DFT results

At the BEEF-vdW level, H3SBr in R3m, #160 (remark: doubtful: it relaxed to a cell whose proportions differ from the given one's by over 8%; without LO-TO splitting) shows a highest phonon wavenumber at q = 0 (without LO–TO splitting) of 2187 cm⁻¹.
According to PBEsol, W2Ga in I4/mcm, #140 has a lowest Γ-point phonon frequency excluding acoustic modes (imaginary reported as negative) of 89.44 cm⁻¹.
At the SevenNet-0 (machine-learned potential) level, Ag2HgGeS3Te in Cm, #8 (+1.5% isotropic strain within the (001) plane) (remark: without LO-TO splitting) shows a highest phonon wavenumber at q = 0 (without LO–TO splitting) of 313 cm⁻¹.
According to PBEsol, NiPdIn4 in P4/mmm, #123 has a mean atomic volume of 20 Å3/atom.
At the PET-OMat-S (machine-learned potential) level, W3Rh5 in Amm2, #38 shows a lowest Γ-point phonon frequency excluding acoustic modes (imaginary reported as negative) of 95.52 cm⁻¹.
According to PBEsol, HfPtNiSi2 in I-4m2, #119 has a mean atomic volume of 14 Å3/atom.
At the HSE06+BSE level, RbK2NaBr4 in P2/m shows a BSE refractive index at 589 nm of 1.828.
At the r2SCAN level, ScAl2CNO in R-3m (-1.5% uniaxial strain along [11-20]) shows a computed minimum direct energy gap of 0.706 eV.